Calculated properties

amorphous HfO2 with 6.7 OH per nm², reaction [C4H10O3Si]H* + HfCp(NMe2)3 → [C4H10O3Si]Hf(C5H5)(NMe2)2* + HNMe2 (HfCp(NMe2)3 = (cyclopentadienyl)tris(dimethylamido)hafnium) at a full inhibitor layer of butyltrihydroxysilane (bound by Si(nBu)(OH)3 + OH* → SiC4H11O3* + H2O; 4.2 per nm²), less one molecule per cell,, 1.19 nm² cell / r²SCAN+rVV10 (remark: not checked against measurements; one patch of a glass that a learned potential made; the reference layer relaxed to a lower form) / reaction energy (from the separated reactants to the adsorbed products): -1.25 eV
4-layer MoSe₂ with AbA BcB AbA BcB stacking, stacking read from the bottom up, capitals denote anions, electrostatically doped in a symmetric double-gate geometry, carrier temperature 300 K, ions clamped / rev-vdW-DF2 with spin-orbit coupling (remark: not checked against measurements) / share of the carriers on layer 1 from the bottom with 0.3×10¹³ electrons per cm²: 0.16 / share of the carriers on layer 2 from the bottom with 0.3×10¹³ electrons per cm²: 0.30 / share of the carriers on layer 3 from the bottom with 0.3×10¹³ electrons per cm²: 0.39 / share of the carriers on layer 4 from the bottom with 0.3×10¹³ electrons per cm²: 0.14 / share of the carriers on layer 1 from the bottom with 1×10¹³ electrons per cm²: 0.18 / share of the carriers on layer 2 from the bottom with 1×10¹³ electrons per cm²: 0.29
the Ti vacancy on Si/Ti-terminated C49 TiSi2(130), ideal cut, lowest-energy termination / RPBE (remark: the same calculation in r2SCAN missed its lab check on pure metals' adatoms; its lowest form is Si vacancy plus Ti vacancy plus Si adatom; a lower path may exist; uses lower magnetic states in which it wasn't relaxed; this ideal face wouldn't be stable in equilibrium) / migration barrier (along [001]): 1.76 eV / activation energy of diffusion, formation plus migration (along [001], stoichiometric crystal at 300 °C): 1.96 eV / migration barrier counted from the lowest metastable state on its path (along [001]): 1.53 eV / saddle-point energy relative to the unreconstructed defect (along [001]): 1.76 eV / migration barrier (across [001]): 3.44 eV / activation energy of diffusion, formation plus migration (across [001], stoichiometric crystal at 300 °C): 3.64 eV
an isolated pair of neutral Ti and Cu atoms, lowest electronic state found / scalar-relativistic r²SCAN / energy of the next electron configuration found above the lowest (1.4 Å apart): 0.30 eV / energy of the next electron configuration found above the lowest (1.5 Å apart): 0.20 eV / energy of the next electron configuration found above the lowest (1.6 Å apart): 0.07 eV / energy of the next electron configuration found above the lowest (1.8 Å apart): 0.02 eV / energy of the next electron configuration found above the lowest (2 Å apart): 0.01 eV
rutile TiO2 with 1 Be for Ti and 1 interstitial Be in 8 formula units, lowest arrangement found, stress-free, space group P1 / DD-PBE0 on r²SCAN+rVV10 geometries (remark: not checked against measurements; the rutile cell is partly reconstructed) / calculated band gap: 3.65 eV
gaseous PtBr4, name: platinum tetrabromide / B2GP-PLYP-D3(BJ)//ωB97X-D3(BJ) (remark: the singlet is spin-contaminated, so the true gap is probably about twice this; a ground state's spin is unsure) / electronic energy of the singlet relative to the triplet: 0.18 eV
orthorhombic nickel silicide (NiSi) in Pnma, no. 62, Si self-interstitial / r2SCAN (remark: not checked against measurements; its lowest form is Si on Ni's site plus Ni interstitial) / migration volume (along c): -0.2 Å³ / Vineyard attempt frequency (along c): 26 THz / magnitude of the saddle's imaginary frequency (along c): 3.1 THz
gas-phase reaction WO2Cl2 + HF → WO2FCl + HCl / transition-state theory on PBE0-D3(BJ) (remark: not checked against measurements; the barrier from the reactants' complex may be much higher) / log10 of the rate per molecule in s⁻¹ under 100 Pa of the co-reactant (200 °C): -1.9 / log10 of the rate per molecule in s⁻¹ under 100 Pa of the co-reactant (300 °C): -1.1 / log10 of the rate per molecule in s⁻¹ under 100 Pa of the co-reactant (400 °C): -0.5
LaOs2Si2 in I4/mmm, r2SCAN structure / PBEsol + Boltzmann transport with a constant relaxation time (remark: the same calculation in r2SCAN missed its lab check on Hall coefficients for a constant mean free path; so anisotropic that a polycrystal's value can lie far from the mean) / ordinary weak-field Hall coefficient at 295 K (negative if electron-like) (field along a): 3.79 ×10⁻¹⁰ m³/C / ordinary weak-field Hall coefficient at 295 K (negative if electron-like) (field along c): 5.09 ×10⁻¹⁰ m³/C / ordinary weak-field Hall coefficient at 295 K (negative if electron-like) (averaged over directions): 4.22 ×10⁻¹⁰ m³/C
α-cristobalite SiO2(101) with 4.9 single silanols per nm², reaction O-AlMe(OiPr)* → O-AlHMe* + Me2C=O (β-hydride elimination; following O-H* + AlMe2(OiPr) → O-AlMe(OiPr)* + CH4; the grafted Al is bonded to one O and one OH of the surface), 1.63 nm² cell / transition-state theory on r²SCAN+rVV10 (remark: not checked against measurements; a higher saddle may lie on the way; the products lie above the transition state) / log10 of the rate constant of crossing the barrier in s⁻¹ (100 °C): -16.7 / log10 of the rate constant of crossing the barrier in s⁻¹ (200 °C): -10.3 / log10 of the rate constant of crossing the barrier in s⁻¹ (300 °C): -6.1 / log10 of the rate constant of crossing the barrier in s⁻¹ (400 °C): -3.1
Pca2_1 Hf₀.₅Zr₀.₅O₂ (001) slab in vacuum (6 cation layers), polarization along c, alternating Hf and Zr planes, 1×2 supercell, 1 O²⁻ moved from the negative to the positive surface per 53 Å² cell / PBEsol on r²SCAN+rVV10 geometries (remark: not checked against measurements) / energy of the crystal that it was cut from relative to the bulk monoclinic (P21/c) phase: 55.8 meV per cation
clean Cu(111), reaction Ti(NMe2)4 → Ti(NMe2)3* + NMe2* (dissociative adsorption), surface cell area 0.88 nm² / r²SCAN+rVV10 (remark: crowded by its periodic images) / Ti-N distance at the transition state (a bond that the reaction breaks): 3.20 Å / lower bound on the transition state's imaginary frequency: 137 cm-1
tetragonal (P42/nmc) HfO2 with Sm on 18.8% of the cation sites and compensating vacancies on 4.69% of the O sites, stress-free, one quasi-random Hf26Sm6O61 cell / r²SCAN+rVV10 (remark: the tetragonal cell is distorted, and is tetragonal only on average; nearer to cubic than to tetragonal) / effective coordination number of Sm: 7.4 / mean bond length of Sm: 2.381 Å / effective coordination number of Hf: 6.6 / mean bond length of Hf: 2.135 Å / effective coordination number of O: 3.4 / mean bond length of O: 2.160 Å
Ge-H oxidation step for SiGe in aqueous PAA (peracetic acid) modeled with the Ge(SiH₃)F₂-H cluster, stepwise oxidative pathway, 1 M etchant, 3 added explicit waters / PBE0-D3(BJ)/SMD//B3LYP-D4 (remark: this method missed its lab check; in ωB97M-V/SMD it lies below a neighboring minimum, so is no barrier from that side) / Gibbs energy of the first transition state relative to the separated reactants (Ge-O forms and H transfer, 25 °C): 27.9 kJ/mol
the reaction CH3CH2CH2* → CH3CHCH2* + H* on Mo(111) / rev-vdW-DF2 (remark: not checked against measurements) / reaction energy (each species adsorbed separately): -0.40 eV
aqueous cleavage of the In-O bond of In(OH)2(H2O)-OGa(OH)2(H2O) (a cluster model of an oxide of In, Ga, Zn or Sn, such as IGZO or ITO) by HF, 3 extra explicit H2O, [etchant] = 1 M, incoming ligand coordinates to the metal first / PBE0-D3(BJ)/SMD//B3LYP-D4 (remark: this method missed its lab check; the metal has fewer neighbors than in many solids, so may react far more easily than its film; the metal may hold too few waters; ωB97M-V's barriers on metals are below measured ones; forms with a further bridge, which can be much lower, were left out) / Gibbs energy barrier at 25 °C (largest rise from the reactants or any minimum reached first): 40.7 kJ/mol / log10 of the Eyring rate per bond in s⁻¹ (25 °C, 1 mol/L of etchant): 5.7
adsorbed SiCl₄ on Si-terminated Mo₃Si(110) / rev-vdW-DF2 (remark: this method missed its lab check on binding energies) / harmonic free energy of adsorption at 10 Pa (200 °C): 0.74 eV / harmonic free energy of adsorption at 10 Pa (300 °C): 0.97 eV / harmonic free energy of adsorption at 10 Pa (400 °C): 1.20 eV
gaseous Ta(SiCl3)Cl4, name: tetrachloro(trichlorosilyl)tantalum / ωB97X-D3(BJ) / Hirshfeld charge on the Ta atom: 0.47 e / Hirshfeld charge on the trichlorosilyl ligand: -0.02 e / least positive Hirshfeld charge on one lone Cl on the central Ta: -0.13 e / most positive Hirshfeld charge on one lone Cl on the central Ta: -0.08 e
the aqueous cleavage of the Ge-Ge bond of GeH(SiH3)2-GeH3 (a cluster model of SiGe) by HF, 3 further explicit waters, etchant at 1 mol/L, direct path with no adduct / PBE0-D3(BJ)/SMD//B3LYP-D4 (remark: this method missed its lab check) / Gibbs energy of the reactant complex relative to the separated reactants (25 °C): 27.1 kJ/mol / Gibbs energy of the transition state relative to the separated reactants (Ge-F forms, Ge-Ge breaks and 4 H transfers, 25 °C): 174.8 kJ/mol / Gibbs energy of the product complex relative to the separated reactants (25 °C): 61.8 kJ/mol
In-Ga-O in the amorphous phase (In:Ga at. ratio 2:1), O atom (bonded to 4 In; 2.84 Å from the defect) at an O vacancy holding one H (charge -1; as H on metal; the missing O was bonded to 2 In and 1 Ga; nearest metals In at 1.8 Å, In at 2.2 Å, Ga at 2.9 Å, Ga at 3.2 Å and Ga at 3.2 Å) / LAK on r²SCAN geometries (remark: such values missed their lab check; a learned potential made the glass; it may ionize in a larger cell; metals trap two of the electrons, and in HSE06 such forms are almost never as stable as charge +1) / quadrupole coupling C_Q of ¹⁷O: 1.80 MHz
1T-RhTe₂ / r²SCAN + Boltzmann transport with electron-phonon scattering (remark: this method missed its lab check on Hall coefficients for a constant mean free path; without dispersion, so weakly bound layers or chains may lie too far apart) / ordinary weak-field Hall coefficient at 295 K (negative if electron-like) (field along a): 0.587 ×10⁻¹⁰ m³/C / ordinary weak-field Hall coefficient at 295 K (negative if electron-like) (field along c): 1.02 ×10⁻¹⁰ m³/C / ordinary weak-field Hall coefficient at 295 K (negative if electron-like) (averaged over directions): 0.733 ×10⁻¹⁰ m³/C / phonon-limited Hall mobility at 295 K (from the means over directions): 1.9 cm²/(V s)
wurtzite BeO in P63mc, Cr on Be's site, charge -1, 5 unpaired electrons / r²SCAN + T-matrix (remark: not checked against measurements; the defect's scattering is probably a little low; a weak resonance can come from the cell's size; leaves out scattering by the defect's spin or reorientation) / resonant phonon-scattering frequency: 3.8 THz
Si(111) with every top Si atom bearing a single Br, etch step (*Si)3SiBr + Br(g) → (*Si)2SiBr2 + *Si• (Br• breaking the Si-Si back bond), surface unit cell of 1.15 nm² / rev-vdW-DF2//r²SCAN+rVV10 (remark: r2SCAN+rVV10 missed its lab check on barriers; a higher saddle may lie on the way; a lower path may exist; its electronic state is in doubt; semilocal DFT tends to lower or remove radicals' barriers; the saddle covers only part of the step; without the halogen atom's spin-orbit coupling) / transition-state energy (relative to the separated reactants): 1.67 eV
H-terminated Ge(100)-(2×1) (one H per dimer atom), etch step (*Ge)2GeF2 + HF(g) + H2O(g) → (*Ge)GeF3 + *GeH + H2O(g) (HF breaking the Ge-Ge back bond, with H2O as the proton's relay; once the site has reacted with 1 HF), 1.28 nm² supercell / RPBE//r²SCAN+rVV10 (remark: not checked against measurements) / co-adsorption energy of both molecules before reaction (negative if bound): -0.30 eV / reaction energy (from the separated reactants to the separated products): 0.29 eV / reaction energy (from the separated reactants to the adsorbed products, before desorption): 0.27 eV / desorption energy of the gaseous product: 0.02 eV
AlH(CH₃)₂I_ads → Al(CH₃)₂I_ads + H_ads on aluminum-terminated Al₃Ta(110) / harmonic transition-state theory on rev-vdW-DF2 (remark: this method missed its lab check on barriers; the saddle is mainly another motion than the bond's breaking) / log10 of the forward rate constant in s⁻¹ (200 °C): 5.9 / log10 of the forward rate constant in s⁻¹ (300 °C): 6.7 / log10 of the forward rate constant in s⁻¹ (400 °C): 7.3 / log10 of the backward rate constant in s⁻¹ (300 °C, per site at unit coverages): 7.4
reaction MoI4* + SiCl3* → MoI3* + SiCl3I* on Si-terminated hexagonal MoSi2(10-11) / RPBE//rev-vdW-DF2 (remark: the surface itself rearranges; close to its periodic image, so may depend on the cell's size; only an estimate, as no saddle converged; further bonds break past the saddle) / activation barrier from the separately adsorbed reactants: 0.87 eV
the reaction IrCl3* + B* → IrCl2* + BCl* on Ir(111) / harmonic transition-state theory on r²SCAN+rVV10//rev-vdW-DF2 (remark: the same calculation in rev-vdW-DF2 missed its lab check on barriers) / log10 of the forward rate constant in s⁻¹ (200 °C, per site at unit coverages): 5.1 / log10 of the forward rate constant in s⁻¹ (300 °C, per site at unit coverages): 6.5 / log10 of the forward rate constant in s⁻¹ (400 °C, per site at unit coverages): 7.4
gaseous Ni(CO)3(NCMe), name: (acetonitrile)tricarbonylnickel / B2GP-PLYP-D3(BJ)//ωB97X-D3(BJ) (remark: not checked against measurements; the double hybrid and the other functionals disagree) / vertical ionization energy: 9.29 eV / adiabatic ionization energy: 8.96 eV
gas-phase reaction MnCl(CO)5 → MnCl(CO)4 + CO / ωB97M(2)//PBE0-D3(BJ) (remark: this method missed its lab check) / bond dissociation enthalpy at 298 K: 130.8 kJ/mol
one Li atom on free-standing monolayer 1H-MoSe2 with a vacancy of one Mo and all its six Se neighbours / r²SCAN+rVV10 (remark: this method missed its lab check; the top is a crossing of two electronic states; the empty opening is metastable) / energy relative to the free atom (at the transition state for passing through): -3.21 eV / energy relative to bulk Li (at the transition state for passing through): -1.59 eV / energy relative to an adatom on the pristine sheet (at the transition state for passing through): -1.61 eV
amorphous InGaZnO4 (cooled at 270 K/ps), O atom (bonded to 2 In and 1 Zn; 2.99 Å from the defect) at an O vacancy holding one H (charge -1; as H on metal; the missing O was bonded to 1 In, 1 Ga and 2 Zn; nearest metals Ga at 1.9 Å, In at 2.2 Å, Zn at 2.2 Å, Zn at 2.7 Å and Zn at 3.6 Å) / r2SCAN (remark: such values missed their lab check; a learned potential made the glass; it may ionize in a larger cell; metals trap two of the electrons, and in HSE06 such forms are almost never as stable as charge +1) / quadrupole coupling C_Q of ¹⁷O: 5.62 MHz / field-gradient asymmetry η: 0.12
gaseous BH2(tBu), name: (tert-butyl)borane / binary-encounter-Bethe (BEB) theory on Hartree-Fock orbitals with an ωB97M-V threshold (remark: not checked against measurements) / total electron-impact ionization cross section at 12 eV: 0.203 Å² / total electron-impact ionization cross section at 15 eV: 1.20 Å² / total electron-impact ionization cross section at 20 eV: 4.18 Å² / total electron-impact ionization cross section at 30 eV: 8.73 Å² / total electron-impact ionization cross section at 50 eV: 12.5 Å² / total electron-impact ionization cross section at 70 eV: 13.3 Å²